First-principles data

According to GGA-PBE, GeSb2Te4 (#119) has a density of 6.052 g/cm³, a mean NN distance of 3.027 Å, a unit-cell parameter a of 6.115 Å, a lattice parameter c of 12.13 Å and a mean Sb-site bond distance (CN = 6) of 3.064 Å. When GeSb2Te4 (stable, layered, R-3m) is measured, the density is 6.467 g/cm³ (calculated from lattice parameters).
At the GGA-PBEsol level, hcp Hf (#194) shows a density of 13.64 g/cm³, a mean NN distance of 3.101 Å, a unit-cell parameter a of 3.164 Å, a lattice parameter c of 5.012 Å and a mean Hf-site bond distance (CN = 12) of 3.133 Å. In experiments on it, the density is 13.1 g/cm³ (hcp, 293 K) and a = 3.195, c = 5.051 Å (α, hcp).